Calculated properties

- O diffusion into the Al/Sc-terminated Al$_{3}$Sc(111) surface, 1.1 O atoms/nm², from its most stable site on the surface to that up to 2.15 Å deep: rev-vdW-DF2 + harmonic transition-state theory (remark: not checked against measurements) log10 of the rate constant in s⁻¹ (200 °C) -2.5, log10 of the rate constant in s⁻¹ (300 °C) 0.2, log10 of the rate constant in s⁻¹ (400 °C) 2.1
- gas-phase reaction SiF2(CH3)2 → SiF(CH2)(CH3) + HF: transition-state theory on PBE0-D3(BJ) with Lindemann falloff (remark: the same calculation in ωB97M-V missed its lab check on main-group rates; the saddle lies below the separated products) log10 of the rate constant in s⁻¹ (300 °C, in 100 Pa of N2) -18.7
- the gas-phase reaction SiHF3 → SiF2 + HF: transition-state theory on ωB97M-V//PBE0-D3(BJ) with Lindemann falloff (remark: this method missed its lab check on main-group rates) log10 of the rate constant in s⁻¹ (300 °C, in 100 Pa of N2) -18.3
- the gas-phase reaction Al(C2H5)2(dmap) → AlH(C2H5)(dmap) + C2H4, dmap: 1-dimethylamino-2-propoxide: transition-state theory on r2SCAN-D4//PBE0-D3(BJ) with Lindemann falloff (remark: the same calculation in ωB97M-V missed its lab check on main-group rates) log10 of the rate constant in s⁻¹ (300 °C, in 100 Pa of N2) -4.3